Computed values

[r²SCAN+U] Ca8Cr7NbO32 (I222): density = 3.22 g/cm³, E_hull (compound itself excluded from the hull) = 46 meV/atom
[r2SCAN meta-GGA] ScHf4TaO12 (Cmm2), (010) surface plane: adsorption energy of intact H2 (r²SCAN) = -0.25 eV